DFT results

Task: estimate the r²SCAN ΔSCF result for an O atom (neighbours Ga at 1.88 Å (which has 3 O), Zn at 2.07 Å (4 O), In at 2.34 Å (6 O), In at 2.39 Å (5 O); 2.88 Å from the defect) at an O vacancy holding one H (charge +1; as H on metal; the missing O was bonded to 1 In and 2 Ga; nearest metals Ga at 1.8 Å, Ga at 2.0 Å, In at 2.5 Å, In at 3.2 Å and Zn at 3.2 Å) in melt-quenched amorphous InGaZnO₄ (quench rate 270 K/ps) (remark: not checked against measurements; a learned potential made the glass; includes a lasting rearrangement of the glass; without the cell's charged background, about 0.2 eV higher per unit of positive charge).
Answer: core-level O 1s binding-energy shift (relative to its element's mean in the defect-free film) 0.47 eV

Q: What does HSE06 ΔSCF give for an O atom (bonded to 2 Si at 1.61 to 1.67 Å with an angle of 141°; 3.3 Å from the defect's centre; 0.6 Å into the amorphous SiO2 from the Si/SiO2 interface at the channel's lower face) at a Si dangling bond (backed by three Si, a centre of the Pb family) (charge -1; 0.6 Å into the Si from the Si/SiO2 interface at the channel's lower face) in a stack of HfO₂/SiO₂ gate stack on Si(110) (remark: atoms' shifts narrowly missed their lab check; one small model of the interface)?
A: The core-level O 1s binding-energy shift (relative to the same atom without the defect) is -0.48 eV.

Q: What does PBEsol ΔSCF on HSE06 geometries give for an O atom (bonded to 3 Al at 1.72 to 1.89 Å; 1.2 Å into the amorphous Al2O3 from the interface) in a stack of Al₂O₃-covered In₀.₅Ga₀.₅As(110) (remark: atoms' shifts narrowly missed their lab check; one small model of the interface; the alloy is an ordered stand-in)?
A: The core-level O 1s binding-energy shift (relative to the mean line inside the amorphous Al2O3) is -0.56 eV, the initial-state part of the O 1s shift (relative to the mean line inside the amorphous Al2O3) is -0.24 eV and the final-state (screening) part of the O 1s shift (relative to the mean line inside the amorphous Al2O3) is -0.32 eV.

Task: estimate the LAK ΔSCF on r²SCAN geometries result for an O atom (neighbours Ga at 1.83 Å (which has 4 O), Ga at 2.02 Å (5 O), In at 2.29 Å (5 O), In at 2.49 Å (5 O); 2.78 Å from the defect) at an O vacancy holding two H (charge 0; as two H on metals; the missing O was bonded to 3 In; nearest metals In at 2.1 Å, In at 2.1 Å, In at 2.1 Å, Ga at 3.2 Å and Zn at 3.7 Å) in amorphous indium gallium zinc oxide with an atomic ratio of In:Ga:Zn = 1:2:1 (remark: not checked against measurements; a learned potential made the glass).
Answer: core-level O 1s binding-energy shift (relative to its element's mean in the defect-free film) 0.00 eV

Q: What does RPBE ΔSCF on r²SCAN+rVV10 geometries give for an O atom (in ClMoO; bonded to Mo, and to Ru of the surface) of reacted MoOCl4 (split into ClMoO (on Ru) and 3 × Cl (on Ru)) on Ru(0001) (clean surface) (at a coverage of 0.99/nm²) (remark: not checked against measurements; other products may be lower)?
A: The core-level O 1s binding-energy shift (relative to O bonded to Mo in gaseous MoOCl4, after adding the adsorbate-free surface's work function) is -4.22 eV.

Q: What does HSE06 ΔSCF on r²SCAN geometries give for an O atom (neighbours Ga at 1.89 Å (which has 4 O), Zn at 2.04 Å (4 O), In at 2.13 Å (6 O), In at 2.44 Å (6 O)) in amorphous In-Ga-Zn oxide (In:Ga:Zn = 5:1:6) (defect-free, quenched sample 1) (remark: not checked against measurements; a learned potential made the glass)?
A: The core-level O 1s binding-energy shift (relative to its element's mean in the defect-free film) is 0.48 eV.

Task: estimate the HSE06 ΔSCF result for an O atom (bonded to 3 Al at 1.75 to 1.89 Å; 5.3 Å from the defect's centre; 3.4 Å into the amorphous Al2O3 from the interface at the Ga face (0001) of Al0.25Ga0.75N) at an O vacancy (charge +1; spin moment 1 μB; 4.8 Å into the amorphous Al2O3 from the interface at the Ga face (0001) of Al0.25Ga0.75N) in a stack of Al2O3 on Al0.25Ga0.75N(0001) (remark: atoms' shifts narrowly missed their lab check; one small model of the interface; the glass has partly ordered; the mean of any spin-split line; atoms move off their sites).
Answer: core-level O 1s binding-energy shift (relative to the mean line inside the amorphous Al2O3 without the defect) 0.31 eV

Task: estimate the LAK ΔSCF on r²SCAN geometries result for an O atom (neighbours Ga at 1.83 Å (which has 3 O), Zn at 1.99 Å (5 O), Zn at 2.07 Å (4 O), Zn at 2.14 Å (5 O); 2.78 Å from the defect) at interstitial H (charge -1; as H on metal; nearest metals Ga at 1.6 Å, Zn at 2.6 Å, Zn at 2.9 Å, Zn at 3.0 Å and Zn at 3.0 Å) in amorphous In-Ga-Zn oxide (In:Ga:Zn = 1:1:4) (remark: not checked against measurements; a learned potential made the glass; usually not the lowest form at this charge; without the cell's charged background, about 0.2 eV higher per unit of positive charge).
Answer: core-level O 1s binding-energy shift (relative to its element's mean in the defect-free film) -0.33 eV

Task: estimate the HSE06 ΔSCF result for an O atom (bonded to 1 H at 0.97 Å, 1 Zn at 2.21 Å and 2 In at 2.25 to 2.27 Å; bonded to the added H; 1.8 Å into the amorphous InGaZnO4 from the interface) at an O vacancy with added H (charge +2; spin moment 1 μB; 1.4 Å into the amorphous InGaZnO4 from the interface) in a stack of a-SiO₂ on a-InGaZnO₄ (remark: atoms' shifts narrowly missed their lab check; one small model of the interface; the mean of any spin-split line; includes a wider rearrangement of the stack; atoms move off their sites; the passivant doesn't stay bonded at the defect).
Answer: core-level O 1s binding-energy shift (relative to the same atom without the defect) 2.30 eV

Task: estimate the LAK ΔSCF on r²SCAN geometries result for an O atom (bonded to 3 Zr at 2.02 to 2.16 Å; 3.9 Å into the amorphous ZrO2 from the electrode's outer plane) in a stack of TiN(001)/amorphous ZrO₂/TiN(001) with an excess of 5.2 O atoms nm⁻² (remark: atoms' shifts narrowly missed their lab check; one small model of the interface; the shift's zero is unsure by a few tenths of an eV).
Answer: core-level O 1s binding-energy shift (relative to the mean line 3 to 5.5 Å from the metal in the amorphous ZrO2) -0.07 eV

Q: What does PBEsol ΔSCF on r²SCAN+rVV10 geometries give for an O atom (in ClMoO2; bonded to Mo, and to Ge of the surface) of the adsorbed product of the step MoO2Cl2 → MoO2Cl* + Cl* on unpassivated germanium (100) in the p(2×2) tilted-dimer structure (at a coverage of 0.78/nm²) (remark: not checked against measurements; the product may have lower forms; less sure, as electrons probably drifted into a level that the hole pulls down)?
A: The core-level O 1s binding-energy shift (relative to O bonded to Mo in gaseous MoO2Cl2) is -3.25 eV.

Task: estimate the r²SCAN ΔSCF result for a complex of a native oxygen interstitial and hydrogen in an interstitial position (Oᵢ–Hᵢ) in corundum (Al₂O₃) (charge -1, atom: O with 4 Al at 1.82 to 1.99 Å and 3 O at 2.08 to 2.23 Å, part of the defect) (remark: such values missed their lab check).
Answer: core-level O 1s binding-energy shift (relative to the perfect crystal) -1.91 eV, initial-state part of the O 1s shift (relative to the perfect crystal) -1.98 eV and final-state (screening) part of the O 1s shift (relative to the perfect crystal) 0.07 eV

Q: What does r²SCAN ΔSCF give for Sc on Hf's site in HfZrO4 (space group Pc) (polar orthorhombic phase, Hf and Zr in alternate (001) planes, charge -1, atom: O with 2 Zr at 2.10 to 2.24 Å, 1 Hf at 2.19 Å and 1 Sc at 2.19 Å, 2.2 Å from the defect) (remark: such values missed their lab check)?
A: The core-level O 1s binding-energy shift (relative to the same site in the perfect crystal) is -0.43 eV, the core-level O 1s binding-energy shift (relative to the mean over O's sites in the perfect crystal) is -0.20 eV, the initial-state part of the O 1s shift (relative to the same site in the perfect crystal) is -0.39 eV and the final-state (screening) part of the O 1s shift (relative to the same site in the perfect crystal) is -0.04 eV.

Q: What does r²SCAN ΔSCF on HSE06 geometries give for an O atom (bonded to 3 Al at 1.74 to 1.99 Å; 2.5 Å from the defect's centre; 5.3 Å into the amorphous Al2O3 from the interface) at an O vacancy (charge +2; 5.2 Å into the amorphous Al2O3 from the interface) in a stack of a-Al₂O₃ on a-InGa₃Zn₂O₈ (remark: atoms' shifts narrowly missed their lab check; one small model of the interface)?
A: The core-level O 1s binding-energy shift (relative to the same atom without the defect) is 0.96 eV.

Task: estimate the LAK ΔSCF on r²SCAN geometries result for a random atom in amorphous Ga₂O₃ (a-Ga₂O₃) (pristine) (remark: not checked against measurements; a learned potential made the glass).
Answer: core-level O 1s binding-energy shift (relative to its element's mean in the defect-free film, mean over 32 sites) -0.02 eV, core-level O 1s binding-energy shift (relative to its element's mean in the defect-free film, lowest of 32 sites) -1.10 eV, core-level O 1s binding-energy shift (relative to its element's mean in the defect-free film, highest of 32 sites) 0.55 eV, scatter (1σ) of the core-level O 1s binding-energy shift (over 32 sites) 0.41 eV, core-level O 1s binding-energy shift (relative to its element's mean in the defect-free film, mean over the 28 sites where it's bonded to 3 Ga) -0.02 eV and core-level O 1s binding-energy shift (relative to its element's mean in the defect-free film, mean over the 4 sites where it's bonded to 4 Ga) -0.03 eV

Q: What does RPBE ΔSCF on r²SCAN+rVV10 geometries give for an O atom (in OH; bonded to H, and to 3 Ta of the surface) of reacted H2O (split into OH (on Ta) and H (on Ta)) on bare Ta(110) (coverage 0.81 per nm²) (remark: not checked against measurements; other products may be lower)?
A: The core-level O 1s binding-energy shift (relative to O bonded to 2 H in gaseous H2O, after adding the adsorbate-free surface's work function) is -2.53 eV.

Task: estimate the PBEsol ΔSCF on HSE06 geometries result for an O atom (bonded to 2 Si at 1.65 Å with an angle of 141°; 6.2 Å into the amorphous SiO2 from the interface at the metal face (0001) of Al0.25Ga0.75N) in a stack of SiO₂/Al₀.₂₅Ga₀.₇₅N system (polar Al₀.₂₅Ga₀.₇₅N orientations) (remark: atoms' shifts narrowly missed their lab check; one small model of the interface).
Answer: core-level O 1s binding-energy shift (relative to the mean line inside the amorphous SiO2) 0.17 eV, initial-state part of the O 1s shift (relative to the mean line inside the amorphous SiO2) 0.25 eV and final-state (screening) part of the O 1s shift (relative to the mean line inside the amorphous SiO2) -0.08 eV

Q: What does r²SCAN ΔSCF on HSE06 geometries give for an O atom (bonded to 1 H at 0.96 Å and 1 Si at 1.60 Å with an angle of 120°; 3.3 Å into the amorphous SiO2 from the interface at the Si face (0001) of 4H-SiC) in a stack of SiO2 on the polar faces of 4H-SiC (remark: atoms' shifts narrowly missed their lab check; one small model of the interface)?
A: The core-level O 1s binding-energy shift (relative to the mean line inside the amorphous SiO2) is -0.43 eV.

Task: estimate the PBEsol ΔSCF on HSE06+D3(BJ) geometries result for an O atom (bonded to 4 Hf at 2.06 to 2.44 Å; 4.2 Å from the defect's centre; 4.0 Å into the amorphous HfO2 from the interface) at an O vacancy (charge +2; 6.1 Å into the amorphous HfO2 from the interface) in a stack of amorphous HfO₂ on single-layer MoS₂ (remark: atoms' shifts narrowly missed their lab check; one small model of the interface; includes a wider rearrangement of the stack).
Answer: core-level O 1s binding-energy shift (relative to the mean line inside the amorphous HfO2 without the defect) 0.61 eV, initial-state part of the O 1s shift (relative to the mean line inside the amorphous HfO2 without the defect) 0.61 eV and final-state (screening) part of the O 1s shift (relative to the mean line inside the amorphous HfO2 without the defect) 0.00 eV

Q: What does PBEsol ΔSCF on HSE06 geometries give for an O atom (bonded to 2 Si at 1.61 to 1.62 Å with an angle of 170°; 2.3 Å from the defect's centre; 2.1 Å into the amorphous SiO2 from the interface) at an O vacancy (charge 0; 0.2 Å into the amorphous SiO2 from the interface) in a stack of SiO₂/Si(001) (model 2) (remark: atoms' shifts narrowly missed their lab check; one small model of the interface)?
A: The core-level O 1s binding-energy shift (relative to the mean line inside the amorphous SiO2 without the defect) is -0.49 eV, the initial-state part of the O 1s shift (relative to the mean line inside the amorphous SiO2 without the defect) is 0.11 eV and the final-state (screening) part of the O 1s shift (relative to the mean line inside the amorphous SiO2 without the defect) is -0.60 eV.

Task: estimate the r²SCAN ΔSCF on r²SCAN+rVV10 geometries result for an O atom (bonded to C, and to Ti of the surface; O-C 1.17 Å, O-surface Ti 2.46 Å; one of 3 alike) of intact adsorbed Mo(CO)6 on clean TiN(100) surface (at a coverage of 0.86/nm²) (remark: not checked against measurements).
Answer: core-level O 1s binding-energy shift (relative to O bonded to C in gaseous hexacarbonylmolybdenum, after adding the adsorbate-free surface's work function) -3.67 eV, initial-state part of the O 1s shift (relative to O bonded to C in gaseous hexacarbonylmolybdenum, after adding the adsorbate-free surface's work function) -1.22 eV and final-state (screening) part of the O 1s shift (relative to O bonded to C in gaseous hexacarbonylmolybdenum, after adding the adsorbate-free surface's work function) -2.45 eV

Q: What does LAK ΔSCF on r²SCAN geometries give for an O atom (of a hydroxyl; neighbours In at 2.23 Å (which has 6 O), In at 2.28 Å (6 O), In at 2.38 Å (6 O), In at 2.58 Å (6 O); H at 0.970 Å; 0.97 Å from the defect) at interstitial H (charge +1; as a hydroxyl; nearest metals In at 2.5 Å, In at 2.5 Å, In at 2.6 Å, In at 2.7 Å and In at 2.8 Å) in amorphous In₂O₃ (a-In₂O₃) (remark: a learned potential made the glass; without the cell's charged background, about 0.2 eV higher per unit of positive charge)?
A: The core-level O 1s binding-energy shift (relative to its element's mean in the defect-free film) is 1.68 eV.

Task: estimate the HSE06 ΔSCF on r²SCAN geometries result for an O atom (neighbours Zn at 1.96 Å (which has 4 O), Zn at 1.97 Å (4 O), In at 2.21 Å (6 O), Zn at 2.27 Å (5 O); 2.59 Å from the defect) at interstitial H (charge -1; as H on metal; nearest metals Ga at 1.6 Å, Zn at 2.1 Å, In at 3.1 Å, Zn at 3.2 Å and In at 3.3 Å) in amorphous indium gallium zinc oxide with an atomic ratio of In:Ga:Zn = 3:1:2 (remark: not checked against measurements; a learned potential made the glass; usually not the lowest form at this charge; includes a lasting rearrangement of the glass; without the cell's charged background, about 0.2 eV higher per unit of positive charge).
Answer: core-level O 1s binding-energy shift (relative to its element's mean in the defect-free film) -0.69 eV

Q: What does HSE06 ΔSCF on r²SCAN+rVV10 geometries give for an O atom (bonded to Mo; one of 2 alike) of intact adsorbed MoO2Cl2 on NH₂/H-terminated Si(100)-(2×1) (one of each per dimer, all NH₂ on the same side of the dimer row) (at a coverage of 0.85/nm²) (remark: not checked against measurements; at best metastable, as a reacted form is lower; less sure, as electrons probably drifted into a level that the hole pulls down)?
A: The core-level O 1s binding-energy shift (relative to O bonded to Mo in gaseous MoO2Cl2) is -3.65 eV.

Q: What does LAK ΔSCF on r²SCAN geometries give for an O atom (neighbours In at 2.15 Å (which has 6 O), In at 2.21 Å (5 O), In at 2.34 Å (5 O), In at 2.40 Å (5 O); 2.6 Å from the defect) at interstitial H (charge -1; as H on metal; nearest metals In at 1.9 Å, In at 2.0 Å, In at 2.2 Å, Zn at 2.9 Å and Ga at 3.2 Å) in amorphous In-Ga-Zn oxide (In:Ga:Zn = 2:2:1) (remark: not checked against measurements; a learned potential made the glass; usually not the lowest form at this charge; without the cell's charged background, about 0.2 eV higher per unit of positive charge)?
A: The core-level O 1s binding-energy shift (relative to its element's mean in the defect-free film) is -0.43 eV.

Task: estimate the r²SCAN ΔSCF on r²SCAN+rVV10 geometries result for an O atom (in Cl3H2HfO3Si; bonded to H and Hf; accepting an H bond from O; one of 2 alike) of the adsorbed product of the step Hf-O-H* + SiCl4 → Hf-O-SiCl3* + HCl (earlier: HfCl4 binds at O-H and loses Cl as HCl, then H2O replaces the grafted group's Cl with OH, releasing HCl (three times)) on OH-terminated α-cristobalite SiO₂(101) bearing 4.9 single Si–OH groups per square nanometer (at a coverage of 0.61/nm²) (remark: not checked against measurements; the product may have lower forms).
Answer: core-level O 1s binding-energy shift (relative to O bonded to 2 H in gaseous H2O) -2.00 eV, initial-state part of the O 1s shift (relative to O bonded to 2 H in gaseous H2O) 0.51 eV and final-state (screening) part of the O 1s shift (relative to O bonded to 2 H in gaseous H2O) -2.51 eV

Task: estimate the HSE06 ΔSCF result for an O atom (bonded to 2 Hf at 1.99 to 2.54 Å and 1 Zr at 2.04 Å; 2.7 Å from the defect's centre; 3.1 Å into the orthorhombic Hf0.5Zr0.5O2 from the interface) at an O vacancy (charge -2; 5.7 Å into the orthorhombic Hf0.5Zr0.5O2 from the interface) in a stack of orthorhombic Hf₀.₅Zr₀.₅O₂(100)/amorphous SiO₂ stack (remark: atoms' shifts narrowly missed their lab check; one small model of the interface; the alloy is an ordered stand-in).
Answer: core-level O 1s binding-energy shift (relative to the same atom without the defect) -0.34 eV

Task: estimate the r²SCAN ΔSCF result for an O atom (neighbours In at 2.05 Å (which has 5 O), In at 2.06 Å (5 O), In at 2.14 Å (5 O)) in amorphous indium zinc oxide with an atomic In:Zn ratio of 5:1 (defect-free, melt-quenched sample 2) (remark: not checked against measurements; a learned potential made the glass).
Answer: core-level O 1s binding-energy shift (relative to its element's mean in the defect-free film) -0.21 eV

Task: estimate the HSE06 ΔSCF result for an O atom (bonded to 3 Al at 1.73 to 1.89 Å; 1.8 Å from the defect's centre; 3.1 Å into the amorphous Al2O3 from the interface) at an O vacancy (charge +2; 1.9 Å into the amorphous Al2O3 from the interface) in a stack of a-HfO₂ on a-Al₂O₃ (remark: atoms' shifts narrowly missed their lab check; one small model of the interface; includes a wider rearrangement of the stack; the band offset between the layers probably has the wrong sign).
Answer: core-level O 1s binding-energy shift (relative to the mean line inside the amorphous HfO2 without the defect) 1.46 eV

Q: What does PBEsol ΔSCF on r²SCAN+rVV10 geometries give for an O atom (bonded to H and S; donating an H bond to O) of intact adsorbed MeSO3H on monoclinic HfO₂(1̄11) hydroxylated to 2.3 bridged and 2.3 terminal OH groups/nm² (at a coverage of 0.76/nm²) (remark: not checked against measurements; at best metastable, as a reacted form is lower)?
A: The core-level O 1s binding-energy shift (relative to O bonded to H and S in gaseous MeSO3H) is -0.56 eV.

Q: What does LAK ΔSCF on r²SCAN geometries give for an O atom (of a hydroxyl; neighbours Ga at 1.88 Å (which has 4 O), Zn at 2.03 Å (3 O), In at 2.30 Å (6 O); H at 1.033 Å; 1.03 Å from the defect) at interstitial H (charge -1; as a hydroxyl; nearest metals Ga at 2.3 Å, Zn at 2.4 Å, Zn at 2.5 Å, Ga at 2.6 Å and In at 2.8 Å) in amorphous indium gallium zinc oxide with an atomic ratio of In:Ga:Zn = 1:1:2 (remark: a learned potential made the glass; metals trap two of the electrons, and in HSE06 such forms are almost never as stable as charge +1; includes a lasting rearrangement of the glass; without the cell's charged background, about 0.2 eV higher per unit of positive charge)?
A: The core-level O 1s binding-energy shift (relative to its element's mean in the defect-free film) is 1.60 eV.

Task: estimate the LAK ΔSCF on r²SCAN geometries result for an O atom (neighbours Zn at 2.04 Å (which has 5 O), In at 2.06 Å (5 O), Zn at 2.15 Å (5 O), In at 2.21 Å (5 O); 2.55 Å from the defect) at interstitial H (charge -1; as H on metal; nearest metals In at 1.8 Å, Zn at 1.9 Å, In at 2.5 Å, In at 2.8 Å and Zn at 2.8 Å) in amorphous indium zinc oxide with an atomic In:Zn ratio of 1:1 (remark: not checked against measurements; a learned potential made the glass; usually not the lowest form at this charge; without the cell's charged background, about 0.2 eV higher per unit of positive charge).
Answer: core-level O 1s binding-energy shift (relative to its element's mean in the defect-free film) -1.13 eV